Computed values

Sr4NiRe2O12 [R-3m] was studied in DFT-r2SCAN (remark: the magnetic order is undecided), where its magnetic moment equals 0.00 μB/atom.

PtSi₁₅B₈P₈ [C2, No. 5] was studied in DFT-r2SCAN, where its volume equals 15.3 Å³/atom.

PdSbTe [P2₁3, No. 198] was studied in RPBE (remark: on (100)), where its double layer's capacitance in RPBE equals 14.9 μF/cm² and its potential of zero charge in RPBE equals -0.23 V.

Within DFT-r2SCAN, manganese iridium silicide (MnIrSi) [Pnma, No. 62] is found to have an energy of the cheapest swap of two unlike atoms of 1.72 eV.

strontium manganese titanium oxide (Sr₃MnTi₂O₉) [P4/mmm, No. 123] was studied in DFT-r2SCAN, where its bulk modulus equals 190 GPa.

gallium vanadium oxide (Ga₂VO₄) [Imma, No. 74] was studied in r2SCANh, where its computed least direct gap equals 0.61 eV, its density equals 5.85 g/cm³ and its energy above competing phases equals 54 meV/atom.

The (001) surface plane of palladium selenide (Pd₄Se) [P4̄2₁c, No. 114] was studied in DFT-r2SCAN, where its surface energy equals 1.20 J/m2.

The (100) surface plane of SrPt₂Zn₄ intermetallic [P4₂/mnm, No. 136] was studied in DFT-r2SCAN (remark: on (100), next to Pt), where its barrier to splitting adsorbed H2 in r2SCAN equals 0.37 eV, its barrier to splitting gaseous H2 in r2SCAN equals 0.291 eV, its energy of H2's fragments side by side in r2SCAN equals -0.11 eV and its transition-state energy for splitting H2 in r2SCAN equals 0.29 eV.

The (111̄) surface plane of bismuth gold molybdenum oxide (BiAuMo₂O₈) [C2/m, No. 12] was studied in r2SCAN+rVV10, where its semilocal ionisation energy equals 7.32 eV and its semilocal electron affinity equals 5.28 eV.

potassium copper niobium selenide (K₂CuNbSe₄) [Fddd, No. 70] was studied in DFT-r2SCAN, where its formation energy equals -1.11 eV/atom.

Ba2ZnMoO6 [Fm-3m] was studied in DFT-HSE06, where its volume equals 13.3 Å³/atom.

Na₃SI [Pnma, No. 62] was studied in r2SCAN+rVV10, where its density equals 2.66 g/cm³, its energy above competing phases equals 44 meV/atom and its cohesive energy equals 2.89 eV/atom.

zirconium vanadium telluride (Zr₂₇VTe₂₆) [P6̄m2, No. 187] was studied in DFT-PBEsol (remark: the magnetic order is undecided), where its magnetic moment equals 0.09 μB/atom.

silver magnesium gallium sulfide (AgMg₂GaS₄) [Pmn2₁, No. 31] was studied in DFT-HSE06, where its volume equals 22.3 Å³/atom.

Within DFT-r2SCAN, Zr6Pd7Al16 [Fm-3m] is found to have a computed band gap of 0.00 eV.

Rb₂RuONBr₅ [Pnma, No. 62] was studied in r2SCAN+rVV10, where its density equals 4.21 g/cm³, its energy above competing phases equals 3 meV/atom and its cohesive energy equals 3.46 eV/atom.

Ag₂HgSnTeSe₃ [Cm, No. 8] was studied in the study of doping limits (r2SCAN+rVV10, against HSE06's band edges), where its n-type doping limit below the conduction-band bottom equals -0.22 eV, its p-type doping limit above the valence-band top equals 0.12 eV and its lower doping limit equals -0.22 eV.

Bi₃Te₂S₂ [R3̄m, No. 166] was studied in r2SCAN+rVV10, where its magnetic moment equals 0.00 μB/atom.

Rb2Ti4O9 [C2/m] was studied in r2SCAN+U, where its volume equals 14.0 Å³/atom.

The He interstitial (Heᵢ) in strontium gold oxide (SrAuO₂) [C2/m, No. 12] was studied in DFT-r2SCAN (remark: in a cell of 16 atoms), where its binding energy of one added He atom equals -1.16 eV and its volume that one added He atom takes up equals 6.1 Å³.

Within r2SCAN+rVV10, a chalcopyrite AgAlTe₂(211) slab is found to have a surface energy of 0.54 J/m2.

The (102) surface of Hf4GaP [P4/mcc] was studied in r2SCAN+rVV10, where its surface energy equals 2.47 J/m2.

The Co interstitial (Coᵢ) in zinc molybdenum oxide (Zn₃Mo₂O₉) [P2₁/m, No. 11] was studied in r2SCAN, against HSE06's band edges, where its defect's donor level, below the conduction-band bottom equals 0.71 eV, its defect's acceptor level, above the valence-band top equals 4.14 eV and its defect's deepest level, from the nearer band edge equals 2.13 eV.

Within DFT-r2SCAN, scandium gold silicide (ScAuSi) [P6̄m2, No. 187] is found to have a magnetic moment of 0.00 μB/atom.